DFT results

We ran r²SCAN+rVV10 on Ba2SnSe2S2 [P21/m] (at 300 K) and found that its a-axis κ_ph within one 100 nm crystallite is 0.53 W/(m·K), its lattice thermal conductivity κ_L of an individual 100 nm crystallite along the b axis is 0.57 W/(m·K) and its intragranular κ_lat along the c axis (grain size 100 nm) is 0.64 W/(m·K).

We ran r²SCAN on ordered Ge0.5Si0.5 [Pmma] (at 300 K) and found that its a-axis κ_ph within one 100 nm crystallite is 26 W/(m·K), its lattice thermal conductivity κ_L of an individual 100 nm crystallite along the b axis is 19 W/(m·K) and its intragranular κ_lat along the c axis (grain size 100 nm) is 15 W/(m·K).